1. amorphous HfO2 film surface with an areal OH density of 6.7/nm², reaction O-H* + HfCp(NMe2)3 → O-Hf(C5H5)(NMe2)2* + HNMe2 (HfCp(NMe2)3 = (cyclopentadienyl)tris(dimethylamido)hafnium) at a full inhibitor layer of 1-octanethiol (bound by OctSH + OH* → C8H17S* + H2O; 4.2 per nm²), 1.19 nm² supercell, gas pressure 10 Pa: transition-state theory on rev-vdW-DF2//r2SCAN+rVV10 (remark: not checked against measurements; from a constrained structure, not a true saddle; one patch of a glass that a learned potential made; with estimated vibrations) log10[k(250 °C)/s⁻¹] for the adsorbed precursor state reacting -117.3
2. amorphous SiO2 film surface with an areal OH density of 4.1/nm², reaction O-[C3H9Si]* + Ru(acac)2(CO)2 → O-Ru(acac)(CO)2* + [C3H9Si]acac (Ru(acac)2(CO)2 = bis(acetylacetonato)dicarbonylruthenium) at a full inhibitor layer of (dimethylamino)trimethylsilane (bound by SiMe3(NMe2) + H* → SiC3H9* + C2H7N; 2.8 per nm²), less one molecule per cell,, 1.45 nm² supercell, gas pressure 10 Pa: transition-state theory on optB88-vdW//r2SCAN+rVV10 (remark: not checked against measurements; a higher saddle may lie on the way; crowded by its periodic images; one patch of a glass that a learned potential made; the slab has a lower form; with estimated vibrations) log10 of net reaction events per site per second at 150 °C, disregarding competing reactions -27.9, log10 of net reaction events per site per second at 250 °C, disregarding competing reactions -23.3
3. a-Si3N4 with 4.3 NH2/nm² and 4.3 NH/nm², HfCl4 adsorbed on a full inhibitor layer of (3-aminopropyl)triethoxysilane (bound by APTES → SiC9H22NO3* + H*; 1.7 per nm²), less one molecule per cell,, 1.16 nm² of surface per supercell: transition-state theory on ωB97M-V//r2SCAN+rVV10 (remark: not checked against measurements; one patch of a glass that a learned potential made; the slab has a lower form; with estimated vibrations) Arrhenius parameter Ea of molecular desorption at 250 °C 2.60 eV, log10[k_des,mol (s⁻¹)] at 150 °C -12.2, log10[k_des,mol (s⁻¹)] at 250 °C -6.2, log10[k_des,mol (s⁻¹)] at 350 °C -2.2
4. clean W(110) surface, WOCl4 adsorbed on a full inhibitor layer of aniline (bound by aniline → C6H6N* + ½ H2; 2.7 per nm²), 1.48 nm² of surface per supercell: rev-vdW-DF2//r2SCAN+rVV10 (remark: not checked against measurements; the adsorbed precursor is ionized, so this holds only at about one per cell) energy of molecular adsorption, with negative values meaning bound -1.64 eV
5. clean Cu(100) surface, reaction HfCp(NMe2)3 → Hf(C5H5)(NMe2)2* + NMe2* (HfCp(NMe2)3 = (cyclopentadienyl)tris(dimethylamido)hafnium), 1.01 nm² of surface per supercell: r2SCAN+rVV10 (remark: crowded by its periodic images) Hf–N separation at the saddle point for the bond that breaks 2.85 Å, lower bound on the imaginary frequency along the reaction coordinate at the transition state 126 cm⁻¹
6. amorphous Al2O3 film surface with an areal OH density of 7.2/nm², reaction O-H* + MoO2Cl2 → O-MoO2Cl* + HCl at a full inhibitor layer of butylsilane (bound by SiH3(nBu) + H* → SiC4H11* + H2; 2.7 per nm²), less one molecule per cell,, 1.11 nm² of surface per supercell: ωB97M-V//r2SCAN+rVV10 (remark: not checked against measurements; one patch of a glass that a learned potential made; the slab has a lower form) reaction energy from the separated reactants to the adsorbed products -0.57 eV
7. hydroxylated monoclinic ZrO2(-111), with 4.5 bridging OH per nm², carrying the product of O-H* + MoOCl4 → O-MoOCl3* + HCl, reaction MoOCl3* + H2 → MoHCl3(OH)*, 1.33 nm² cell: rev-vdW-DF2//r2SCAN+rVV10 (remark: not checked against measurements) reaction barrier from the adsorbed state 1.98 eV, TS energy relative to separated reactants 1.83 eV, reaction energy from the separated reactants to the adsorbed products 0.75 eV
8. bare TiN(100) slab, Mo(CO)6 adsorbed on a full inhibitor layer of butylphosphonic acid (bound by BuPO3H2 → PC4H10O3* + ½ H2; 5.6 per nm²), less one molecule per cell,, 1.78 nm² supercell, gas pressure 10 Pa: transition-state theory on r2SCAN+rVV10 (remark: not checked against measurements; its electronic state is in doubt; with estimated vibrations) log10 of the equilibrium fractional coverage by the intact molecule at 250 °C, ignoring reactions -7.8